Calculated properties

DFT-r2SCAN gives magnesium [Cmcm, #63] a density of states within about 0.4 eV of the Fermi level of 0.374 states/eV per atom. rSCAN gives RuPdSi4 [R-3m, #166] (remark: doubtful) a density of states within about 0.4 eV of the Fermi level of 0.336 states/eV per atom. r2SCAN+rVV10 predicts that neutral Ta_Mo (site 1 of 2) in TaWMo2S8 [P3m1, #156] (36-site supercell) has a density of states within about 0.4 eV of the Fermi level of 0.272 states/eV per atom. DFT-PBEsol gives HfTa2C3 [P-3m1, #164] a density of states within about 0.4 eV of the Fermi level of 0.281 states/eV per atom. DFT (LDA) predicts that honeycomb sodium iridate has a density of states within about 0.4 eV of the Fermi level of 0.516 states/eV per atom, a spin polarisation near the Fermi level of -32.53 % and a largest spin moment on one atom of 0.563 μB. Experiment gives Na2IrO3 (C2/m) an ordered moment of 0.22 μB (for Ir, zigzag order, neutron diffraction). DFT-PBEsol gives Al substituting for Si in Si4Ge3C [P-43m] (12.5% Al) a density of states within about 0.4 eV of the Fermi level of 0.216 states/eV per atom. revPBE gives F substituting for O (site 2 of 2) in Ru2O3 [C2/c] (16.7% F) a density of states within about 0.4 eV of the Fermi level of 0.607 states/eV per atom. DFT (LDA) predicts that As_Si in orthorhombic platinum silicide (on 1 of 16 sublattice sites) has a density of states within about 0.4 eV of the Fermi level of 0.282 states/eV per atom. DFT-PBEsol gives rock salt cadmium telluride [Fm-3m, #225] (remark: doubtful) a density of states within about 0.4 eV of the Fermi level of 0.379 states/eV per atom. DFT-PBEsol predicts that neutral Si_Ge (next to 3 Si and 1 Sn) in SnSiGe2 [R3m, #160] (28-site supercell) has a density of states within about 0.4 eV of the Fermi level of 0.082 states/eV per atom. DFT-PBEsol gives MoSn3O8 [Cmmm, #65] a density of states within about 0.4 eV of the Fermi level of 0.259 states/eV per atom, a spin polarisation near the Fermi level of 33.70 %, a shear modulus (Hill average) of 87.21 GPa, a Young's modulus (Hill average) of 226.6 GPa and a largest spin moment on one atom of 0.681 μB. DFT-r2SCAN predicts that neutral V_Al (site 3 of 6) in TaNb2MoAl12 [Pmmm, #47] (32-site supercell) has a density of states within about 0.4 eV of the Fermi level of 0.255 states/eV per atom. DFT-PBEsol predicts that Co_Fe in zinc blende iron mononitride (on 1 of 16 sublattice sites) (remark: doubtful) has a density of states within about 0.4 eV of the Fermi level of 0.634 states/eV per atom. DFT-r2SCAN predicts that Ru_Fe in FeCo3B2 [Fmm2, #42] (on 1 of 6 sublattice sites) has a density of states within about 0.4 eV of the Fermi level of 0.591 states/eV per atom, a spin polarisation near the Fermi level of -54.31 %, a net spin moment of the cell of 37.99 μB and a largest spin moment on one atom of 2.668 μB. DFT-PBEsol gives Ti_Ta in TaIrO4 [Pmn21, #31] (on 1 of 4 sublattice sites) a density of states within about 0.4 eV of the Fermi level of 0.366 states/eV per atom. BLYP gives neutral Cr_Hf (next to 3 C and 3 N) in CrHf2CN2 [P3m1, #156] (24-site supercell) (remark: doubtful) a density of states within about 0.4 eV of the Fermi level of 0.283 states/eV per atom, a spin polarisation near the Fermi level of -36.53 %, a net spin moment of the cell of 5.981 μB and a largest spin moment on one atom of 2.356 μB.